* InGaZnO4 (amorphous, quench rate = 270 K/ps), In atom (bonded to 5 O; 2.84 Å from the defect) at an O vacancy holding one H (charge +1; as H on metal; the missing O was bonded to 2 In, 1 Ga and 1 Zn; nearest metals Ga at 1.8 Å, Zn at 2.2 Å, In at 2.6 Å, In at 2.8 Å and Ga at 3.3 Å): LAK on r²SCAN geometries (remark: such values missed their lab check, which had only other elements; a learned potential made the glass) ¹¹⁵In NMR quadrupolar coupling parameter C_Q -318 MHz